DFT results

Within vdW-DF2, Sr₄Sb₂S (space group I4/mmm, no. 139) is found to have a lowest optical-branch frequency at the BZ center (negative for an imaginary mode) of -26.83 1/cm.

C₁₆H₃₀Si₂ (space group P1̄, no. 2) (pressure: 2 GPa) was studied in HSE06+D3(BJ), where its lowest optical-branch frequency at the BZ center (negative for an imaginary mode) equals 68.63 1/cm.

IrGa4Al (space group I4/mcm) was studied in PET-MAD-S 1.6 (machine-learned potential), where its lowest optical-branch frequency at the BZ center (negative for an imaginary mode) equals 81.91 1/cm.

Nb₈Fe (space group Fmmm, no. 69) was studied in HSE, where its lowest optical-branch frequency at the BZ center (negative for an imaginary mode) equals 123.1 1/cm.

Within PET-MAD-S 1.6 (machine-learned potential), Ag2PdO2 (space group Immm) is found to have a lowest optical-branch frequency at the BZ center (negative for an imaginary mode) of 18.97 1/cm.

Within PET-OMat-S (machine-learned potential), Sr₂Mn₄PbSi₃ (space group Amm2, no. 38) is found to have a lowest optical-branch frequency at the BZ center (negative for an imaginary mode) of 73.48 1/cm.

Within MEAM (force field), Mn₂CoFe₃ (space group Cmmm, no. 65) is found to have a lowest optical-branch frequency at the BZ center (negative for an imaginary mode) of 127.2 1/cm.

LuPdSn₂ (space group P4/nmm, no. 129) was studied in PET-OMat-S (machine-learned potential), where its lowest optical-branch frequency at the BZ center (negative for an imaginary mode) equals 42.79 1/cm.

Within GGA-PBEsol, Rb₃K₂LiP₂ (space group R3̄m, no. 166) is found to have a lowest optical-branch frequency at the BZ center (negative for an imaginary mode) of 38.02 1/cm.

Within SevenNet-l3i5 (machine-learned potential), AgCo₂SbTe₄ (space group I4̄2m, no. 121) is found to have a lowest optical-branch frequency at the BZ center (negative for an imaginary mode) of 11.88 1/cm.

Within MACE-MPA-0 (machine-learned potential), Hf₅Zn₃ (space group P4/mmm, no. 123) is found to have a lowest optical-branch frequency at the BZ center (negative for an imaginary mode) of 52.86 1/cm.

Within GGA-PBEsol, Sr2CuPBi (space group P21/m) is found to have a lowest optical-branch frequency at the BZ center (negative for an imaginary mode) of 32.26 1/cm.

Within MACE-MPA-0 (machine-learned potential), RePd₅ (space group Cmmm, no. 65) is found to have a lowest optical-branch frequency at the BZ center (negative for an imaginary mode) of 82.21 1/cm.

LaAuPb (space group P6₃mc, no. 186) ([11̄00], [0001] shear strain component = +1.5%) was studied in r²SCAN, where its lowest optical-branch frequency at the BZ center (negative for an imaginary mode) equals 52.22 1/cm.

trigonal Te (space group P3121) was studied in PET-MAD-S 1.6 (machine-learned potential) (remark: doubtful: it relaxed to a cell whose proportions differ from the given one's by over 8%), where its lowest optical-branch frequency at the BZ center (negative for an imaginary mode) equals 83.61 1/cm.

Within r²SCAN, BaCd2P2 (space group P-3m1) (+3% biaxial strain in the (11-20) plane, other dimensions held) is found to have a lowest optical-branch frequency at the BZ center (negative for an imaginary mode) of 63.98 1/cm.

Within GGA-PBEsol, Ru₂VO₆ (space group Cmmm, no. 65) is found to have a lowest optical-branch frequency at the BZ center (negative for an imaginary mode) of 45.42 1/cm.

TiTa4W5 (space group P4/mmm) was studied in EAM (force field), where its lowest optical-branch frequency at the BZ center (negative for an imaginary mode) equals 52.07 1/cm.

PbGa₂ (space group I4/mmm, no. 139) was studied in HSE, where its lowest optical-branch frequency at the BZ center (negative for an imaginary mode) equals 46.40 1/cm.

Ba3Ag2Bi4 (space group C2/m) was studied in r²SCAN, where its lowest optical-branch frequency at the BZ center (negative for an imaginary mode) equals 28.54 1/cm.

Cu₆Hf₂TaAs₆ (space group P3̄1m, no. 162) was studied in PET-MAD-S 1.6 (machine-learned potential), where its lowest optical-branch frequency at the BZ center (negative for an imaginary mode) equals 48.12 1/cm.

CaB₂Se₄ (space group Cccm, no. 66) was studied in GGA-PBEsol, where its lowest optical-branch frequency at the BZ center (negative for an imaginary mode) equals 55.26 1/cm, its average ε_∞ equals 6.661 and its polarization-averaged long-wavelength refractive index equals 2.581.

Within MACE-MPA-0 (machine-learned potential), Ru7Si2O12 (space group C2/c) (remark: doubtful: it relaxed to a cell whose proportions differ from the given one's by over 8%) is found to have a lowest optical-branch frequency at the BZ center (negative for an imaginary mode) of -41.02 1/cm.

Within SevenNet-0 (machine-learned potential), Fe₆CoSi (space group P4/mmm, no. 123) is found to have a lowest optical-branch frequency at the BZ center (negative for an imaginary mode) of 29.35 1/cm.

HfAuAg (space group I4mm, no. 107) was studied in MACE-MPA-0 (machine-learned potential), where its lowest optical-branch frequency at the BZ center (negative for an imaginary mode) equals 104.3 1/cm.

Within SevenNet-l3i5 (machine-learned potential), Zr₄C₂PO (space group R3̄m, no. 166) is found to have a lowest optical-branch frequency at the BZ center (negative for an imaginary mode) of 62.98 1/cm.

FeCoPt₄ (space group P2₁/m, no. 11) was studied in PET-OMat-S (machine-learned potential), where its lowest optical-branch frequency at the BZ center (negative for an imaginary mode) equals 58.82 1/cm.

Ti₂FeCu₉ (space group P4/mmm, no. 123) was studied in EAM (force field), where its lowest optical-branch frequency at the BZ center (negative for an imaginary mode) equals 76.48 1/cm.

Within GGA-PBEsol, NbCu₃Al (space group Cmcm, no. 63) is found to have a lowest optical-branch frequency at the BZ center (negative for an imaginary mode) of 65.37 1/cm.

Within SevenNet-l3i5 (machine-learned potential), Y₄PdGa₃ (space group Imm2, no. 44) is found to have a lowest optical-branch frequency at the BZ center (negative for an imaginary mode) of 47.02 1/cm.

Within SevenNet-0 (machine-learned potential), LaAg3O4 (space group Pm-3n) is found to have a lowest optical-branch frequency at the BZ center (negative for an imaginary mode) of -126.6 1/cm.

Hf3TiP4 (space group P3m1) was studied in PET-OMAD-S (machine-learned potential), where its lowest optical-branch frequency at the BZ center (negative for an imaginary mode) equals 87.39 1/cm.